r2SCAN + SOC predicts that electrons in PbZrO3 (Pnma) has a thermoelectric power (TEP) at 900 K with doping of 1e+18 per cubic centimetre of -595 μV/K, a thermoelectric power (TEP) at 900 K with doping of 1e+19 per cubic centimetre of -399 μV/K, a thermoelectric power (TEP) at 900 K with doping of 1e+20 per cubic centimetre of -225 μV/K and a thermoelectric power (TEP) at 900 K with doping of 1e+21 per cubic centimetre of -110 μV/K.